Relaxed structures from a DFT study of the recoil ejection of Al from the surface of initially bare Al(111), then modified (added F: 29.0 per nm²)

They can include metastable forms, forms that only their symmetry keeps from distorting, and reference structures, such as a clean host or a free molecule. Many lattices were held, and may come from another functional. Learned potentials proposed many of the starting structures, and made any amorphous part.

A slab (60 Al and 24 F atoms), relaxed in r2SCAN with the first 24 atoms held:
84
Lattice="9.7696 0 0 -4.8848 8.4608 0 0 0 28.3" pbc="T T F"
Al 3.256 0 2
Al 8.141 0 2
Al 0.814 1.41 2
Al 5.699 1.41 2
Al -1.628 2.82 2
Al 3.256 2.82 2
Al 0.814 4.23 2
Al 5.699 4.23 2
Al -1.628 5.641 2
Al 3.256 5.641 2
Al -4.071 7.051 2
Al 0.814 7.051 2
Al 1.628 0 4.303
Al 6.513 0 4.303
Al -0.814 1.41 4.303
Al 4.071 1.41 4.303
Al 1.628 2.82 4.303
Al 6.513 2.82 4.303
Al -0.814 4.23 4.303
Al 4.071 4.23 4.303
Al -3.256 5.641 4.303
Al 1.628 5.641 4.303
Al -0.814 7.051 4.303
Al 4.071 7.051 4.303
Al 0 0.027 6.638
Al 2.437 1.389 6.647
Al 0.028 2.811 6.644
Al 4.869 2.772 6.638
Al 2.45 4.22 6.645
Al -2.442 4.258 6.638
Al -0.005 5.619 6.647
Al -2.414 7.042 6.644
Al 2.426 7.002 6.638
Al 0.007 8.45 6.645
Al 7.291 1.41 6.651
Al 4.849 5.641 6.651
Al -1.519 2.85 8.902
Al 5.66 4.144 8.883
Al -3.961 7.081 8.902
Al 3.217 8.374 8.883
Al 3.317 0.007 8.964
Al 3.236 2.787 8.979
Al 0.875 4.238 8.964
Al 0.794 7.017 8.979
Al 0.859 1.417 9.143
Al 5.709 1.364 9.137
Al -1.583 5.648 9.143
Al 3.266 5.594 9.137
Al 8.687 1.337 11.099
Al 6.68 2.997 11.116
Al 6.245 5.568 11.099
Al 4.237 7.227 11.116
F 2.918 1.136 14.379
F 7.81 1.126 14.398
F 0.472 2.18 14.379
F 5.361 2.176 14.378
F -1.652 3.774 14.386
F 3.239 3.775 14.378
F 0.476 5.366 14.379
F 5.368 5.357 14.399
F -1.97 6.411 14.379
F 2.919 6.406 14.378
F -4.094 8.004 14.386
F 0.797 8.005 14.378
Al 1.396 0.956 15.357
Al 6.28 0.952 15.363
Al -1.046 2.366 15.366
Al 3.838 2.364 15.355
Al -1.046 5.187 15.357
Al 3.837 5.182 15.363
Al -3.489 6.597 15.366
Al 1.395 6.594 15.355
F -0.122 1.144 16.342
F 4.757 1.14 16.337
F 2.315 2.185 16.332
F 7.196 2.185 16.338
F -0.443 3.778 16.338
F 4.437 3.772 16.339
F -2.564 5.375 16.342
F 2.315 5.37 16.337
F -0.128 6.415 16.332
F 4.754 6.415 16.338
F -2.885 8.009 16.338
F 1.995 8.002 16.339
